PrMgRh(101) in #62, slab: large by the study of adsorption in BEEF-vdW (on RPBE's structures) -> σ_BEEF-vdW(ΔE_ads(H)) 0.07 eV
chromium(II,III) fluoride in #15 by r²SCAN+rVV10 -> calculated band gap 0.75 eV
SrAs2O6 in P-31m, (10-11) surface by band alignment in G0W0 (on r²SCAN's bands) -> G₀W₀ ionisation potential (IP) 9.55 eV, E_vac − E_CBM (G0W0, most stable face) 2.91 eV
La2Ni3(010) in #64, no spin by r2SCAN meta-GGA -> work function 2.58 eV
NiRhSn4 in #97 by r2SCAN meta-GGA -> ΔE_f -0.20 eV atom⁻¹
Nb5Ga2Sb(310) in #140 by r2SCAN meta-GGA -> surface energy σ 2.16 J/m^2
Sr2Zn5Ga3 in #99 by r2SCAN meta-GGA -> density 5.88 g/cm³, energy relative to competing phases 22 meV/atom, energy of cohesion 2.32 eV atom⁻¹, density of states at the Fermi level 0.35 per eV per atom
LiTi3O6 in #8 by r2SCAN meta-GGA (remark: the magnetic order is undecided) -> maximum local moment m_max 0.29 μ_B, saturation magnetization 0.11 T, modulus of the electron spin polarization P(E_F) 100 %, energy of the lowest non-ferromagnetic order relative to the ferromagnetic state 1 meV per magnetic atom
α-Sr2VO4 by r2SCAN meta-GGA -> elongation of the crystal's equilibrium form 1, flatness of the equilibrium crystal shape 1.27, area-averaged γ of the equilibrium crystal shape (ECS) 0.94 J/m^2, formation energy of a 5 nm nanoparticle -2.942 eV atom⁻¹, particle sphericity from the Wulff construction 0.91, relative area of the {001} form in the equilibrium morphology 30 %
CaSc2Ti2Rh5 in #123 by r2SCAN meta-GGA -> calculated band gap 0.00 eV
titanium disulfide in #166 by rev-vdW-DF2 -> net magnetic moment μ 0.00 Bohr magnetons per atom
Mg7OsBe8Si16P32 in P1 by r²SCANh -> calculated band gap 0.73 eV